DFT results

| Crystal | Space group | System | Theory | Result |
|---|---|---|---|---|
| RuPt2 | Cmcm | - | GGA-PBEsol | room-temperature resistivity 24.8 μΩ·cm |
| CaAuSb | P63mc | -1.2% uniaxial strain along [1-100] | HSE | calculated E_gap 0.00 eV |